According to r²SCAN, aluminium has a near-Fermi-level density of states (DOS, window half-width ≈ 0.2 eV) of 0.348 states/eV per atom, an average Fermi velocity of 15.40 10⁵ m/s, a Hill shear modulus of 45.64 GPa, a polycrystalline Young's modulus (Hill) of 117.6 GPa, an elastic stiffness coefficient c11 of 145.5 GPa and an elastic stiffness coefficient c12 of 66.15 GPa. Measurements on it find a shear modulus of 25 GPa (fcc, 298 K), a Young's modulus of 70 GPa (fcc), a C11 of 107 GPa (cubic, single crystal, 298 K) and a C12 of 62.2 GPa (fcc, single crystal, 298 K).
At the LAK level, In3NPSb [P3m1] shows a near-Fermi-level density of states (DOS, window half-width ≈ 0.2 eV) of 0.170 states/eV per atom.